Computed values

| formula | system | method | remark | result |
|---|---|---|---|---|
| the reaction IrCl(CO)3* → IrCl(CO)2* + CO* on Al/Ir-terminated IrAl(110) precovered with 5.9 CH3 per nm² | 1.02 nm² cell | harmonic transition-state theory on rev-vdW-DF2 | this method missed its lab check on clean surfaces' barriers; may be too fast, as any rise to the separated fragments isn't counted | 200 °C forward rate constant, log10(k/s⁻¹) 8.6; 300 °C forward rate constant, log10(k/s⁻¹) 9.3; 400 °C forward rate constant, log10(k/s⁻¹) 9.8; log10 γ (reaction probability per gas-phase collision with the surface, no blocking by the layer, 300 °C) 0.0 |
| tetragonal (P42/nmc) Hf0.5Zr0.5O2 with Zn on 3.12% of the cation sites and compensating vacancies on 1.56% of the O sites | clamped to the polar phase's (111) plane at +2% biaxial strain, in its own lowest orientation, one quasi-random Zr16Hf15ZnO63 cell | GGA-PBEsol | not checked against measurements; the tetragonal cell is distorted, and is tetragonal only on average | direction-averaged optical permittivity 5.27 |